[ωB97X-D3(BJ)] gaseous PFBr⁻, singlet, anion of: bromofluorophosphorus: interatomic distance d(P-F) = 1.676 Å, interatomic distance d(P-Br) = 2.327 Å, bromine–phosphorus–fluorine angle = 97 deg
[ωB97X-D3(BJ)] gaseous PFCl⁺, singlet, cation of: chlorofluorophosphorus: interatomic distance d(P-F) = 1.524 Å, interatomic distance d(P-Cl) = 1.915 Å, chlorine–phosphorus–fluorine angle = 104 deg